When KYSn2O6 (space group Amm2, no. 38) (initial space group Cm) is calculated with DFT (PBEsol), the total energy with respect to the Amm2 structure is 0.00 meV per atom.